DFT results

r2SCAN gives AgNa<sub>2</sub>Br<sub>3</sub> in I4/mmm a theoretical bandgap of 2.3 eV.
r2SCAN+SOC predicts that Sn<sub>2</sub>Ag<sub>2</sub>Ba in I4/mmm has a theoretical bandgap of 0.0 eV.
HISS gives RuNb<sub>3</sub> in Fm-3m (at a pressure of 10 GPa) a theoretical bandgap of 0.0 eV.
HSE06 predicts that NiIn in P63/mmc has a theoretical bandgap of 0.0 eV.
HISS gives GaYH<sub>6</sub> in R-3m a theoretical bandgap of 0.0 eV.
LDA gives Al<sub>3</sub>GaP<sub>2</sub>Sb<sub>2</sub> in P-4m2 (uniaxial strain ε = +1% along [001]) a theoretical bandgap of 0.8 eV.
HSE06 gives V<sub>2</sub>ZrTiSi<sub>2</sub> in I4mm a theoretical bandgap of 0.0 eV.
HSE12s predicts that wurtzite zinc oxide has a theoretical bandgap of 3.0 eV. Experimentally, ZnO (P63mc) has a band gap of 3.2 eV (300 K).
DD-RSH-CAM gives BeCd3Te4 in Amm2 a theoretical bandgap of 2.1 eV.
HISS+SOC gives PbZrZnO<sub>5</sub> in P-1 a theoretical bandgap of 3.5 eV.
HSE06 predicts that aluminum monotelluride (AlTe) in C2/m has a theoretical bandgap of 0.0 eV.
HSE06 gives AuMoNbTa in F-43m a theoretical bandgap of 0.0 eV.